compound & system & functional & remark & E_B(Ga 2p) − ⟨E_B(Ga 2p, defect-free film)⟩ [eV] \\
\hline
amorphous In-Ga-O with In:Ga = 1:1 & Ga atom (with a share of the trapped electrons; neighbours O at 1.86, 1.88 and 1.89 Å; nearest metal Ga at 2.45 Å; 1.58 Å from the defect) at an O vacancy (charge 0; the missing O was bonded to 1 In and 2 Ga; nearest metals Ga at 1.4 Å, Ga at 1.6 Å, In at 2.6 Å, In at 3.8 Å and In at 3.9 Å) & HSE06 ΔSCF on r²SCAN geometries & not checked against measurements; a learned potential made the glass & -0.49 \\